Simulation summary

When a vacuum-separated Hf0.5Zr0.5O2 (011) slab containing 8 cation layers and constructed from the monoclinic structure (space group P21/c) (Hf and Zr planes interleaved one by one, top and bottom faces each gaining 3 O as peroxide per 38 Å² cell) is calculated with r2SCAN+rVV10 (remark: not checked against measurements), the surface energy (mean of both faces, relative to the crystal and free O2 at 0 K) is 2.46 J/m2, the energy relative to the bulk monoclinic (P21/c) phase and free O2 at 0 K is 720.8 meV per cation, the energy change from the bare film (per O added as a peroxide, taking up O2, negative if favorable) is 0.445 eV, the magnitude of the difference between its faces' vacuum levels is 0.79 eV and the change in ionisation energy from the bare film (from the bulk band edge, mean of both faces) is 1.77 eV.